DFT results

| crystal | symmetry | theory | electrons per atom (filled shells, Sc 3d) | electrons per atom (filled shells, Nb 4d) | electrons per atom (filled shells, S 3p) | band centre from the Fermi level (filled shells, S 3p) [eV] |
|---|---|---|---|---|---|---|
| monoclinic NbS₄Sc | C2/m, No. 12 | r2SCAN+rVV10 | 1.7 | 3.7 | 4.5 | -2.66 |